CuBeP [P4/nmm, #129] | HSEsol | theoretical band gap 1.27 eV
TiTc3 [Fm-3m, #225] | r2SCAN | theoretical band gap 0.00 eV